Calculations on gallium on the zirconium site paired with fluorine at an interstitial site ($\mathrm{Ga_{Zr}}$–$\mathrm{F_{i}}$) in baddeleyite (zirconium(IV) oxide) (charge 0, on the O site with 3 Zr at 2.05 to 2.16 Å, atom: O with 1 Ga at 2.00 Å and 3 Zr at 2.23 to 2.36 Å, 2.0 Å from the defect) with r²SCAN yield a Bader charge of O (ground state) of -1.35 e and a change in the Bader charge of O (from the perfect crystal) of 0.01 e.
With r2SCAN on r2SCAN+rVV10 geometries, we obtain for a surface O atom (bonded to 3 Hf, and to S of the adsorbate; 1.0 Å below the adsorbate-free surface's top heavy atom) beside intact adsorbed SO2 on hydroxylated monoclinic HfO$_{2}$ ($\bar{1}$11) facet with 2.3 terminal OH and 2.3 μ-OH groups per nm² (coverage 0.76 × 10¹⁴ cm⁻²) a Bader charge of O (ground state) of -1.33 e and a Bader charge of O (with the core hole, counting its charge) of -0.81 e.
With r2SCAN on r2SCAN+rVV10 geometries, we obtain for a surface O atom (bonded to 2 H and La; donating 2 H bonds to O; 0.5 Å above the adsorbate-free surface's top heavy atom) beside reacted acetylacetone (enol) (split into C5H7O2 (on La) and H (on O)) on hydroxylated hexagonal La2O3(0001), with 10.0 OH per nm² (coverage 0.83 per nm²) (remark: one of several forms of this termination; the surface is metastable, as it has a lower form; other products may be lower) a Bader charge of O (ground state) of -1.35 e.